Calculated properties

We ran r²SCAN+D3(BJ) on C10H14O4Pt in P-1 (at 2 GPa) and found that its mean electron mass is 2.25 electron masses.
When Rb2MnBr4 in Fmmm (+2% uniaxial strain along [001]) is calculated with PBEsol (remark: doubtful), the mean electron mass is 4.69 electron masses.
We ran HSE06 on CdHfSi$_2$O$_7$ in C2 and found that its mean electron mass is 0.49 electron masses.
We ran HSE06+D3(BJ) on C$_{16}$H$_{11}$ClO in P1 (remark: doubtful) and found that its mean electron mass is 5.54 electron masses.
When Cs2KMoBr6 in Fm-3m is calculated with r2SCAN, the mean electron mass is 0.75 electron masses.
We ran PBEsol on Hf$_2$ZrMoO$_8$ in P$\bar{4}$2m (remark: doubtful) and found that its mean electron mass is 1.85 electron masses.
We ran r²SCAN+D3(BJ) on WS$_2$ in P$\bar{6}$m2 (under 3 GPa pressure) and found that its mean electron mass is 0.57 electron masses.
We ran r²SCAN+D4 on C$_4$H$_5$N$_3$O$_5$ in P$\bar{1}$ (biaxially strained by -3.6% in the (001) plane, cell otherwise fixed) (remark: doubtful) and found that its mean electron mass is 7.03 electron masses.
We ran r²SCAN-L on H2HgF4 in C2/m and found that its mean electron mass is 0.69 electron masses.
When K$_2$ZnCl$_2$Br$_2$ in I4/mmm (keeping the K$_2$CdCl$_2$Br$_2$ lattice) is calculated with vdW-DF-cx, the mean electron mass is 0.49 electron masses.
We ran r²SCAN+D3(BJ) on TiSHCl in R3m (biaxially strained by +1.6% in the (0001) plane, cell otherwise fixed) and found that its mean electron mass is 2.07 electron masses.
When CaFeAs$_2$O$_6$ in R3 is calculated with OFR2 (remark: doubtful), the mean electron mass is 1.74 electron masses.